Calculated properties

Sr2PdMgO4 (space group P4/mmm) by GGA-PBEsol -> density of states within about 0.2 eV of the Fermi level 0.432 states/eV per atom
Au$_{2}$Y (space group P6/mmm), at p = 3 GPa by GGA-PBEsol -> density of states within about 0.2 eV of the Fermi level 0.687 states/eV per atom, shear modulus (Hill average) 24.19 GPa, Young's modulus (Hill average) 67.90 GPa, elastic constant C11 206.5 GPa, elastic constant C12 178.1 GPa, elastic constant C13 72.82 GPa
HfTe$_{2}$ (space group P-3m1), ε$_{biax}$ = -1% in the (0001) plane by rev-vdW-DF2 -> density of states within about 0.2 eV of the Fermi level 0.247 states/eV per atom, mean Fermi velocity 4.601 10⁵ m/s, energy relative to the unstrained cell 1.858 meV/atom, mean in-plane stress, positive in tension -0.922 GPa
BaAg2Pb (space group R-3m) by GGA-PBEsol -> density of states within about 0.2 eV of the Fermi level 0.310 states/eV per atom, mean Fermi velocity 6.776 10⁵ m/s